Si dangling bond back-bonded to three O atoms near the interface of SiO2 on Si0.75Ge0.25(001) strained to Si, 3.6 angstroms inside the SiO2 (amorphous) from interface 2 by HSE06 (remark: one site in one model) => total spin magnetic moment (q = -1) 0.00 μB, nearest-neighbor distance of the Si atom, to O, charge state -1 1.73 Å, IAO-based partial atomic charge on Si at total charge -1 0.82 e
rhodium (Rh) [Fm-3m], type A step (close-packed edge, {100}-type riser) between (111) terraces, non-reconstructed, one atomic layer in height by r²SCAN+rVV10 on rescaled PBEsol geometries (remark: this method missed its lab check; run without spin, though a magnetic state lies lower) => ratio of this step's formation energy per length to that of the close-packed B-type step with a triangular microfacet 1.10, line energy of an isolated step (extrapolated from terraces 6.2 to 13.1 Å wide) 207.9 meV/Å
gaseous SnH(NH2), name: amidohydridotin by ωB97M-V without VV10//ωB97X-D3(BJ) => electric dipole moment 0.80 D
α-alumina, O-site P (P(O)) by HSE06 (remark: an unsure finite-size correction; the carriers may be the host's own; a charge may not be stable; the host's gap may be too narrow; not checked against measurements) => (+7/+5) transition level above the valence band 0.78 eV, (+7/+5) transition level below the conduction band 7.33 eV